Within HSE06, a (100)-oriented surface of iridium silicide (Ir2Si) (space group No. 62) (10.5-Å-thick slab) is found to have a WF of 4.88 eV.
Within PBEsol, ordered Mg0.8Zn0.2Se (space group No. 160) is found to have a directionally averaged hole effective mass (harmonic mean) of 0.452 m₀, a G_H of 16.63 GPa, a Hill-averaged Young's modulus of 44.97 GPa, a C11 of 78.03 GPa and a C12 of 38.71 GPa.
Within PBEsol, a neutral Pt vacancy (site 5 of 5) in MgHfPt14 (space group P4/mmm) (32-atom cell) is found to have a DOS within ~0.4 eV of E_F of 1.049 states/eV per atom.
nickel germanide (NiGe) (space group No. 129) was studied in r²SCAN, where its DOS within ~0.4 eV of E_F equals 0.319 states/eV per atom.
FeCo3Ni3 intermetallic (space group No. 160) was studied in PBEsol+DMFT, where its largest lasting magnetic moment of any d shell in the paramagnetic regime equals 1.546 μB, its max. d-shell μ_inst equals 2.272 μB and its mass enhancement m*/m equals 2.381.
Within r²SCAN, substitutional Al on the Cu site (Al(Cu)) (site 2 of 2) in copper tantalum oxide (CuTa2O6) (space group No. 71) (1 out of 4) is found to have a total spin magnetic moment of the cell of 2 μB and a largest local spin magnetic moment μ_spin of 0.547 μB.
Co3Pt3Ni (space group R3m) was studied in MACE-MPA-0 (machine-learned potential) (remark: without LO-TO splitting), where its highest phonon wavenumber at q = 0 (without LO–TO splitting) equals 245 cm-1.
Substitutional Te on the Bi site (Te(Bi)) (8-fold site) in Ba2ZnBi2 intermetallic (space group No. 36) (1 out of 12) was studied in vdW-DF3-opt2 (remark: doubtful: it includes the strain energy of another functional's geometry), where its ΔE_sub equals -1.18 eV.
Sc3AuAl2 intermetallic (space group No. 123) was studied in PBEsol, where its DOS within ~0.4 eV of E_F equals 0.740 states/eV per atom, its G_H equals 40.91 GPa, its Hill-averaged Young's modulus equals 106.7 GPa, its C11 equals 115.5 GPa, its C12 equals 84.92 GPa and its C13 equals 76.00 GPa.
Within PBEsol, a (010)-oriented surface of ZrTi2Nb6 intermetallic (space group No. 12) (4.6-Å-thick slab) is found to have a WF of 4.38 eV.
lithium actinium arsenide (Li3AcAs2) (space group No. 12) was studied in r²SCAN, where its G_H equals 38.77 GPa, its Hill-averaged Young's modulus equals 92.68 GPa, its Poisson's ratio (Hill) equals 0.195, its v_L (polycrystal) equals 4.372 km s⁻¹, its isotropic aggregate V_S equals 2.690 km s⁻¹ and its Θ_D (elastic) equals 322.7 K.
A neutral Zn vacancy (site 6 of 6) in Zn3S2Se (space group Pm) (24-atom cell, from the pure elements) was studied in r2SCAN+rVV10, where its formation energy equals 4.21 eV.
The (010) surface of ScBi3S6 (space group P21/m) (7.7 Å film) was studied in HSEsol+SOC, where its electron affinity χ equals 4.43 eV.
Substitutional Ga on the Zn site (Ga(Zn)) in ordered Cs0.5Rb1.5ZnSn (space group No. 6) (1 out of 8) was studied in HSE06, where its calculated maximum bandgap in the neighbourhood of the Fermi energy equals 0.302 eV, its calculated energy of the lowest unoccupied state relative to the highest occupied state equals 0.302 eV, its total spin magnetic moment of the cell equals 1 μB and its largest local spin magnetic moment μ_spin equals 0.119 μB.
A (110) film of Fe2PtAu (about 8 Å thick, with Ag for the outermost Au) was studied in LDA, where its DOS within ~0.2 eV of E_F equals 0.969 states/eV per atom, its spin polarisation near the Fermi level equals -53.31 % and its largest local spin magnetic moment μ_spin equals 2.924 μB.
ordered In0.5GaAl0.5Se3 (space group No. 15) was studied in LDA, where its formation enthalpy equals -0.55 eV/atom.
Within HSE12s, a slab model of the (100) surface of FePt2Ni8 intermetallic (thickness: approx. 12 Å, indexing: ordered cell, substitution: Pd for outermost Pt) (remark: doubtful) is found to have a WF of 4.30 eV.
lanthanum platinum rhodium germanide (LaPtRhGe2) (space group No. 129) was studied in HSE06 (remark: doubtful: it includes the strain energy of another functional's geometry), where its formation enthalpy equals -1.14 eV/atom.
A (110)-oriented surface of MgScGa intermetallic (space group No. 216) (6.8-Å-thick slab) was studied in r²SCAN, where its WF equals 3.91 eV.
The (10-10) surface of Pt3SeTe5 (space group P31m) (18.1 Å film) was studied in PBEsol, where its surface energy γ equals 0.92 J/m².
Within r²SCAN, a CsClF(110) slab (space group No. 139) (6.0-Å-thick slab) is found to have a calculated smallest valence-to-conduction band gap at the same k-point of 3.542 eV.
Zr6GaBi2 (space group P-62m) was studied in LDA, where its DOS within ~0.4 eV of E_F equals 0.530 states/eV per atom.
Within PBEsol, Mo substituting for Ta in Ta2WN3 (space group P31m) (1 in 12) (remark: doubtful: the cells may differ in a second way, such as a distortion that only some of them made, so their differences needn't come from the stated change) is found to have a ΔE_sub of 1.98 eV.
Within optB88-vdW, Hf2SiGeO8 (space group I-4m2) is found to have an effective mass of electrons of 0.59 m₀.